First-principles data

Q: What does r²SCAN on HSE06 geometries give for a complex of a zinc-for-gallium substitution and an iron-for-gallium substitution in wurtzite gallium mononitride (charge 0, spin 2, about C1 symmetry, nucleus: Ga with 4 N at 1.94 to 1.96 Å, 3.2 Å from the atom with the most spin) (remark: the isotropic part lacks core polarization; in a test radical the isotropic part was over 25% off the all-electron value)?
A: The Fermi contact term for ⁶⁹Ga is 22.9 MHz and the ⁶⁹Ga anisotropic hyperfine parameter b (A∥ = a + 2b) is 2.00 MHz.